Simulation summary

PET-MAD-S 1.6 (machine-learned potential) run on chalcopyrite BeGeN₂, (100) plane strained biaxially by +1.6% finished: average volume per atom = 9.3 Å³/atom
DFT-PBEsol run on SiWCN (space group P3m1) (remark: doubtful) finished: e-ph resistivity at 300 K (I ∥ ab) = 65.63 μΩ·cm, c-axis resistivity due to electron-phonon scattering at 300 K = 172.1 μΩ·cm, electron-phonon mass enhancement parameter λ = 1.294, 300 K electron mean free path = 1.463 nm
DFT-HSE06 run on CGe₂Si₅ (space group P3m1) (remark: without LO-TO splitting) finished: highest Γ-point phonon frequency = 652 cm^-1
DFT-HSE06 run on NbNiAg (space group P6₃/mmc) finished: formation energy = 0.20 eV per atom
DFT-PBEsol run on Pd₄Ni (space group I4/mmm), uniaxial [110] strain of +2%, laterally clamped finished: calculated bandgap energy = 0.00 eV
DFT-PBEsol run on SnGe (space group C2/m), at a pressure of 6 GPa finished: average volume per atom = 26.0 Å³/atom
DFT-r2SCAN run on BaSr₂SiO₅ (space group Fmmm) (remark: doubtful: two programs disagree under PBEsol) finished: electron effective mass = 1.22 m0
DFT (LDA) run on La₂AgCu (space group Fm-3m) finished: near-Fermi-level density of states (DOS, window half-width ≈ 0.2 eV) = 1.066 states/eV per atom, average Fermi velocity = 3.335 10⁵ m/s
DFT-HSE06 run on Mn₃GaN (space group Pm-3m) (remark: without LO-TO splitting) finished: highest Γ-point phonon frequency = 510 cm^-1
DFT-PBEsol run on RhZnCu₄ (space group F-43m), cell parameters taken from RhAuCu₄ finished: near-Fermi-level density of states (DOS, window half-width ≈ 0.2 eV) = 0.469 states/eV per atom, Drude ħω_p (rms average over x, y and z) = 4.840 eV, direction-averaged ρλ = 10.78 10⁻¹⁶ Ω m²
LDA (VWN) run on Sn₃TeS₂Se₃ (space group P3m1), cell parameters taken from Pt₃TeS₂Se₃ finished: near-Fermi-level density of states (DOS, window half-width ≈ 0.2 eV) = 0.221 states/eV per atom
DFT-PBEsol run on Ge₄S₃Te (space group C2/m) finished: formation energy = -0.20 eV per atom
DFT-r2SCAN run on Ti₂FeIr₂PdAl₂ (space group P-4m2), (001) plane strained biaxially by -2% (remark: without LO-TO splitting) finished: highest Γ-point phonon frequency = 350 cm^-1
DFT (LDA) run on Hf₂Al (space group P6₃/mmc) finished: near-Fermi-level density of states (DOS, window half-width ≈ 0.2 eV) = 0.847 states/eV per atom
RS-DDH run on CdGa2Se4 (space group P-42m), on the lattice of CdGa2S4 finished: calculated minimum vertical band gap = 2.536 eV [lab value: unstrained CdGa2Se4 (I-4): smallest direct gap 2.5 eV (direct, photoconductivity)]
DFT-PBEsol run on TiSi₄C₅ (space group Imm2) finished: average volume per atom = 10.8 Å³/atom